Simulation summary

crystal & symmetry & functional & result \\
\hline
Tl2CuSbS4 & I-4 & HSE06 & calculated least direct gap 1.64 eV; calculated band gap with spin-orbit coupling 1.52 eV; calculated least direct gap with spin-orbit coupling 1.59 eV \\
Cs4P2Se9 & C2/c, No. 15 & r2SCAN+rVV10 & calculated least direct gap 1.82 eV \\
Sr2NaCsCl6 & R3, No. 146 & HSE06 & calculated least direct gap 6.47 eV; calculated band gap with spin-orbit coupling 6.41 eV \\
Ni3Mg2O8 & C2/m, No. 12 & GW (G0W0 from r2SCAN) & calculated least direct gap 2.11 eV; quasiparticle weight at valence top 0.66; quasiparticle weight at conduction bottom 0.67 \\
Co2MgO4 & Fd-3m, No. 227 & GW (G0W0 from r2SCAN) & calculated least direct gap 2.67 eV; quasiparticle weight at valence top 0.67; quasiparticle weight at conduction bottom 0.69 \\
C4H3NO4S4 & P21/c, No. 14 & HSE06 & calculated least direct gap 2.24 eV; calculated band gap with spin-orbit coupling 2.01 eV \\
FeTiTe3 & P21/m & HSE06 & calculated least direct gap 0.62 eV; calculated band gap with spin-orbit coupling 0.52 eV \\
Li2S5O16 & C2/c, No. 15 & HSE06 & calculated least direct gap 6.93 eV; calculated band gap with spin-orbit coupling 6.92 eV \\